Simulation summary

| Compound | Symmetry | Method | Result |
|---|---|---|---|
| F5 Ga1 Tl2 | Cmcm | r2SCAN | mean Bader charge (Tl) 0.89 e; mean Bader charge (Ga) 2.18 e; mean Bader charge (F) -0.79 e |
| Pb1 S6 Ta3 | P63/mcm | r2SCAN | shear modulus 44.9 GPa; Young's modulus 112 GPa; Poisson ratio 0.24; density 7.17 g/cm³; hydrostatic bulk modulus 69.1 GPa; universal anisotropy index 0.92 |
| Mg1 P6 Pt4 | C2/c | r2SCAN | states at Fermi level with spin-orbit coupling 0.07 per eV per atom; cohesive energy with spin-orbit coupling 4.64 eV/atom |
| Ge4 K4 Li2 O13 Ti1 | P4nc | r2SCAN | bulk modulus 51 GPa |
| CsTaS3 | Pnma | r2SCAN+rVV10 | mean Bader charge (Cs) 0.84 e; mean Bader charge (Ta) 2.11 e; mean Bader charge (S) -0.98 e |
| Cl8 Na2 Sc3 | Cm | r2SCAN | formation energy -2.16 eV/atom |
| Sr3Ce(CO3)3(PO4) | R3m | HSE06 | theoretical band gap 4.75 eV |
| Ba1 Bi2 S4 | Cmcm | r2SCAN+rVV10 | electrons per atom (filled shells, Ba 5p) 6.0; band centre from the valence band top (filled shells, Ba 5p) -12.22 eV; electrons per atom (filled shells, Bi 6s) 2.0; band centre from the valence band top (filled shells, Bi 6s) -9.91 eV; electrons per atom (filled shells, Bi 6p) 2.1; electrons per atom (filled shells, S 3p) 4.9 |
| Co2 Mn1 V1 | P4/mmm | r2SCAN | interband ε2 (0.5 eV) 34; interband ε2 (0.75 eV) 40; interband ε2 (1 eV) 35; interband ε2 (1.25 eV) 33; interband ε2 (1.5 eV) 36; interband ε2 (2 eV) 36 |
| C16H18O8Zn | C2 | HSE06 | theoretical band gap 4.87 eV |
| Rb2CaP2O6 | R-3m | r2SCAN | gap slope with pressure 50.4 meV/GPa; theoretical gap slope with log volume -3.55 eV; theoretical least direct gap slope with log volume -4.35 eV; hydrostatic bulk modulus 70.5 GPa |
| Bi1 Cs1 Se2 | R3m | r2SCAN+rVV10 | mean electron effective mass 0.21 m_e |
| Sr2CuGa3Sn4 | P-4m2 | r2SCAN | volume 25.2 Å³/atom |
| Au5 La2 Si3 | Ibam | r2SCAN | interband ε2 (0.5 eV) 88; interband ε2 (0.75 eV) 45; interband ε2 (1 eV) 30; interband ε2 (1.25 eV) 20; interband ε2 (1.5 eV) 17; interband ε2 (2 eV) 15 |
| La2MgAu3Sn4 | P-4m2 | r2SCAN | volume 24.7 Å³/atom |
| Sr1 Te2 | C2/c | HSE06 | theoretical band gap 0.70 eV |